crystal & space group & case & method & calculated smallest direct gap [eV] & experimental value \\
\hline
ferroelectric sodium nitrite & - & +1% biaxial strain in the (010) plane & HSE06@PBE & 4.546 & unstrained NaNO2 (Imm2): optical gap = 3.14 eV (293 K) \\
ordered Ge$_{0.25}$Si$_{0.75}$ & P$\bar{4}$m2, no. 115 & - & GW (G0W0@PBE) & 1.142 & - \\